DFT results

We ran PBEsol on ScNiP (Pnma) (r2SCAN structure, axes b < a < c) (remark: its Fermi surface is small, so slight doping could change this greatly) and found that its mean Fermi velocity vF is 2.82 ×10⁵ m/s.
When Pt5AlP (P4/mmm) (r2SCAN structure) is calculated with r2SCAN + SOC, the mean Fermi velocity vF is 7.21 ×10⁵ m/s.
When La3Ni3Zn (Cmcm) (r2SCAN structure, axes a < b < c) is calculated with r2SCAN, the mean Fermi velocity vF is 3.08 ×10⁵ m/s.
We ran HSE06 on Y2Al3Si2 (C2/m) (r2SCAN structure, axes b < c < a) and found that its mean Fermi velocity vF is 8.22 ×10⁵ m/s.
We ran r2SCAN + SOC on Heusler LuNi2Sn (Fm-3m) (r2SCAN structure) and found that its mean Fermi velocity vF is 4.20 ×10⁵ m/s.
When Cs5Hg19 (I4/m) (r2SCAN structure) is calculated with HSE06, the mean Fermi velocity vF is 4.95 ×10⁵ m/s.
We ran LAK on V3PN (Cmcm) (r2SCAN structure, axes a < c < b) and found that its mean Fermi velocity vF is 3.24 ×10⁵ m/s.
When rock-salt YSb (Fm-3m) (r2SCAN structure) is calculated with PBEsol (remark: without dispersion, so weakly bound layers or chains may lie too far apart), the mean Fermi velocity vF is 7.21 ×10⁵ m/s.
When RuSb (Pnma) (r2SCAN structure, axes b < a < c) is calculated with PBEsol, the mean Fermi velocity vF is 3.32 ×10⁵ m/s.
We ran r2SCAN on La4MgIr (F-43m) (r2SCAN structure) and found that its mean Fermi velocity vF is 1.83 ×10⁵ m/s.
We ran r2SCAN on YAgSb2 (P4/nmm) (r2SCAN structure) and found that its mean Fermi velocity vF is 10.1 ×10⁵ m/s.
When Ti3O (P312) (r2SCAN structure) is calculated with r2SCAN, the mean Fermi velocity vF is 1.68 ×10⁵ m/s.
We ran PBEsol on Na3Hg2 (P42/mnm) (r2SCAN structure) and found that its mean Fermi velocity vF is 6.12 ×10⁵ m/s.
When SrIrIn2 (Cmcm) (r2SCAN structure, axes a < c < b) is calculated with PBEsol, the mean Fermi velocity vF is 5.73 ×10⁵ m/s.
We ran r2SCAN + SOC on Y3Pd4 (R-3) (r2SCAN structure) and found that its mean Fermi velocity vF is 4.42 ×10⁵ m/s.
When β-LiSn (r2SCAN structure) is calculated with PBEsol, the mean Fermi velocity vF is 9.01 ×10⁵ m/s.
We ran PBEsol on cubic Laves phase Al2Y (r2SCAN structure) and found that its mean Fermi velocity vF is 4.41 ×10⁵ m/s.
When Hg3Tl (Pm-3m) (r2SCAN structure) is calculated with PBEsol, the mean Fermi velocity vF is 13.0 ×10⁵ m/s.
When Mo5As4 (I4/m) (r2SCAN structure) is calculated with HSE06, the mean Fermi velocity vF is 5.22 ×10⁵ m/s.
When LiTl (Pm-3m) (r2SCAN structure) is calculated with r2SCAN, the mean Fermi velocity vF is 14.1 ×10⁵ m/s.
We ran PBEsol on SrPtSn (Pnma) (r2SCAN structure, axes b < a < c) and found that its mean Fermi velocity vF is 5.42 ×10⁵ m/s.
When SrGaSn (P63/mmc) (r2SCAN structure) is calculated with LAK, the mean Fermi velocity vF is 5.28 ×10⁵ m/s.
When antiperovskite Sc3InN (r2SCAN structure) is calculated with LAK, the mean Fermi velocity vF is 3.56 ×10⁵ m/s.
When Cs7O (P-6m2) (r2SCAN structure) is calculated with HSE06, the mean Fermi velocity vF is 4.21 ×10⁵ m/s.
When Hg2Cd (I4/mmm) (r2SCAN structure) is calculated with PBEsol (remark: the lattice has imaginary phonons at 295 K in one or more functionals), the mean Fermi velocity vF is 13.9 ×10⁵ m/s.
When β-Mn-type Mo3Al2C (r2SCAN structure) is calculated with LAK, the mean Fermi velocity vF is 2.29 ×10⁵ m/s.
We ran HSE06 on Ca5Ge3 (I4/mcm) (r2SCAN structure) (remark: the structure isn't fully relaxed; its Fermi surface is small, so slight doping could change this greatly) and found that its mean Fermi velocity vF is 2.75 ×10⁵ m/s.
We ran r2SCAN + SOC on Ti2InN MAX phase (r2SCAN structure) and found that its mean Fermi velocity vF is 3.83 ×10⁵ m/s.
We ran HSE06 on Zr2Ga3 (Fdd2) (r2SCAN structure, axes c < a < b) and found that its mean Fermi velocity vF is 5.20 ×10⁵ m/s.
When LaNi (Cmcm) (r2SCAN structure, axes a < c < b) is calculated with HSE06, the mean Fermi velocity vF is 5.86 ×10⁵ m/s.
When TlCu4S3 (P4/mmm) (r2SCAN structure) is calculated with PBEsol, the mean Fermi velocity vF is 2.90 ×10⁵ m/s.
We ran r2SCAN + SOC on D022 Al3Ta (I4/mmm) (r2SCAN structure) and found that its mean Fermi velocity vF is 3.81 ×10⁵ m/s.